Computed values

compound & space group & functional & result \\
\hline
CaCuO$_2$ & No. 63 & r²SCAN & computed minimum vertical gap between the valence and conduction bands 1.25 eV \\
Ni2P2O7 & C2/m & HSE & computed minimum vertical gap between the valence and conduction bands 5.39 eV \\
CdSrO2 & R-3m & HSE & computed minimum vertical gap between the valence and conduction bands 3.66 eV; volumetric mass density 6.50 g/cc; E$_{hull}$ (compound itself excluded from the hull) 23 meV per atom \\
MgMn$_4$ZnAs$_4$ & No. 121 & HSE & computed minimum vertical gap between the valence and conduction bands 1.56 eV \\